First-principles data

LaAl (space group P63/mmc) was studied in DFT (LDA) (remark: doubtful), where its electronic DOS in a window of about ±0.2 eV centered on the Fermi energy equals 0.893 states/eV per atom.

Within DFT-HSE06, BiOsBa2O6 (space group R-3, #148) (pressure: 6 GPa) (remark: not the ground state) is found to have a maximum atom-resolved spin moment of 1.667 Bohr magnetons.

Within DFT-HSE06, InCo2Ta (space group Fm-3m, #225) is found to have a C44 of 130.9 GPa, a maximum atom-resolved spin moment of 1.561 Bohr magnetons, a Poisson's ratio (Voigt–Reuss–Hill average) of 0.235, a vL (polycrystal) of 4.979 km s⁻¹, a transverse elastic wave velocity in the polycrystal of 2.930 km s⁻¹ and a Debye characteristic temperature from elastic data of 394.4 K.

Within DFT-HSE06, BaLaCoO4 (space group I4mm) (remark: doubtful: it relaxed to a cell whose proportions differ from the given one's by over 8%) is found to have a calculated E_gap of 0.00 eV.

Within DFT-HSE06, AlGaCdSSe3 (space group P1, #1) (-1% equibiaxial strain in (001)) is found to have a calculated minimum vertical band gap of 2.989 eV, an E_strained − E_unstrained of 0.724 meV per atom and a direction-averaged in-plane stress σip (positive for tension) of -0.463 GPa.

Within DFT-r2SCAN, zircon-type VYO4 is found to have a wavenumber of the lowest-lying optical phonon at the Brillouin zone centre (negative if imaginary) of 92.38 cm⁻¹.

Within HSE12+SOC, Nb3TaC2N2 (space group P3m1, #156) is found to have an electronic DOS in a window of about ±0.2 eV centered on the Fermi energy of 0.361 states/eV per atom.

PtSnHf2Se8 (space group P2/m, #10) was studied in optB86b-vdW (remark: doubtful: it includes the strain energy of another functional's geometry), where its formation energy equals -0.78 eV per atom.

ordered Sr0.5Ca0.5O (space group P4/mmm, #123) was studied in DFT-PBEsol, where its calculated minimum vertical band gap equals 3.278 eV.

Within HSE06+D3(BJ), Bi3SbS4Br4 (space group P1, #1) is found to have a wavenumber of the lowest-lying optical phonon at the Brillouin zone centre (negative if imaginary) of 35.51 cm⁻¹.

Within TASK, BiLi2NaBr6 (space group R-3, #148) (+2.25% equibiaxial strain in (0001)) is found to have a calculated minimum vertical band gap of 4.651 eV.

Within DFT-PBEsol, Fe2BaSb2 (space group I4/mmm, #139) (remark: not the ground state; without LO-TO splitting) is found to have a maximum zone-center phonon frequency (no LO-TO splitting) of 230 cm⁻¹.

BaAs3 (space group C2/m) was studied in MS0 (remark: doubtful: it includes the strain energy of another functional's geometry), where its formation energy equals -0.73 eV per atom.

Cu4AgTi (space group F-43m, #216) (+3% shear deformation between [001] and [110]) was studied in DFT-r2SCAN, where its electronic DOS in a window of about ±0.2 eV centered on the Fermi energy equals 0.653 states/eV per atom, its E_strained − E_unstrained equals 3.010 meV per atom and its shear stress component equals 2.368 GPa.

Ga5Sb3Se3 (space group Pmm2, #25) was studied in PET-MAD-S 1.6 (machine-learned potential) (remark: without LO-TO splitting), where its maximum zone-center phonon frequency (no LO-TO splitting) equals 274 cm⁻¹.

Within RS-DDH, Ga2In5P5As2 (space group R3m, #160) (-1.5% equibiaxial strain in (0001)) is found to have a calculated E_gap of 0.76 eV.